Computed values

* LuPd3 (space group Pm-3m), (111) surface, 6.9 Å film: PET-MAD-S 1.6 (machine-learned potential) surface energy 1.6 J/m2
* MgZnSe$_2$(11$\bar{2}$0) surface (space group #156), 4.1 Å thin film: PBE0@PBE ionization energy 7.3 eV
* In$_2$SbBi (space group #99), tin substituting for antimony, Sn doping level: 25%: PBE lattice constant a 4.916 Å, lattice constant c 4.942 Å, mean distance from the doped site to its 4 nearest neighbours 3.222 Å, change in volume per atom -0.875 %
* calcium boride(110) surface (space group #221), 11.7 Å thin film: PBEsol (remark: doubtful: it includes the strain energy of another functional's geometry) surface energy 3.1 J/m2
* Ga$_3$Sb$_2$P(010) surface (space group #44), 12.5 Å thin film: PBE+D3(BJ) electron affinity 4.2 eV
* Hf3S5Se (space group R3), sheet, 1 layer: r²SCAN+D3(BJ) formation energy -1.8 eV/atom
* InGaAl2O6 (space group R3): PBEsol density 5.654 g/cm³, mean distance to the nearest neighbour 1.922 Å, lattice constant a 5.035 Å, lattice constant c 13.43 Å, mean distance from Ga to its 6 nearest neighbours 2.009 Å, mean distance from In to its 6 nearest neighbours 2.172 Å
* SnGe$_7$ (space group #215), neutral germanium-site vacancy (next to 4 Ge), germanium-rich, 32 atoms/cell: PBE formation energy 2.2 eV
* PtNi2 (space group I4/mmm), (100) surface, 6.6 Å film: MEAM (force field) (remark: doubtful: the cell's symmetry or starting geometry may have kept it from a lower structure) surface energy 1.8 J/m2
* V$_2$RuCoSi$_2$ (space group #31): RPBE computed band gap 0.0 eV
* Ga5AlN6 (space group Cm), neutral Al-on-Ga antisite (site 1 of 5), 24-atom cell, from the pure elements: LDA (remark: doubtful: it includes the strain energy of another functional's geometry) formation energy -1.9 eV
* hcp Co (space group P63/mmc), (0001) surface, 10.1 Å film: WC net magnetic moment 1.6 μB/atom